Computed values

compound & symmetry & functional & density [g/cm³] & energy relative to competing phases [meV/atom] & cohesive energy E$_c$ [eV per atom] & electronic density of states at the Fermi level N(E$_F$) [per eV per atom] \\
\hline
tetragonal AuSn$_5$Se$_4$ & No. 139 & r2SCAN+rVV10 & 7.17 & 57 & 3.55 & 0.21 \\